Calculations on La2SbS5 (Aea2) with HSE06 yield a calculated energy gap of 2.18 eV. With r2SCAN+rVV10, we obtain for TeSO5 (P212121) a calculated energy gap of 3.82 eV. Calculations on (C16H17ONSe)(C16H17O2N) (P1) with G0W0 from r2SCAN (with r2SCAN's spin-orbit coupling added) yield a calculated Eg^dir (G0W0+SOC) of 4.66 eV and a calculated G₀W₀+SOC gap difference Eg(direct) − Eg(fundamental) of 0.04 eV. With r²SCAN, we obtain for the cation-ordered rock salt lithium orthoniobate(100) surface a surface formation energy of 0.70 J m-2. Calculations on Sr2Ga2Se5 (Pbca) with HSE06 yield a calculated energy gap of 2.78 eV. Calculations on KNaTe (Pnma) with DD-r2SCANH with spin-orbit coupling yield a calculated energy gap of 3.66 eV. Calculations on K2Ti2O5 (C2/m) with r²SCAN yield a D_calc of 3.01 g/cc, a formation energy with respect to competing phases of 0 meV atom⁻¹ and a cohesive energy per atom of 5.72 eV atom⁻¹. With r²SCAN, we obtain for Lu6Zr13N20 (R-3m) a D_calc of 8.59 g/cc, a formation energy with respect to competing phases of 46 meV atom⁻¹, a cohesive energy per atom of 6.95 eV atom⁻¹ and an electronic density of states at the Fermi level N(EF) of 0.23 per eV per atom. With r2SCAN+rVV10, we obtain for the Fe3Pt(321) surface (Pm-3n) a work function of 4.33 eV. Calculations on the CsNaBa2Hg2Se2S2F2(171) surface (C2/m) with r2SCAN+rVV10 yield a surface formation energy of 0.38 J m-2. With r2SCAN+rVV10, we obtain for Lu5Bi3S12 (P21/m) a formation energy from the elements of -1.54 eV atom⁻¹. Calculations on Tl2ZnB2O5 (C2/c) with r²SCAN yield a net spin moment of 0.00 Bohr magnetons per atom.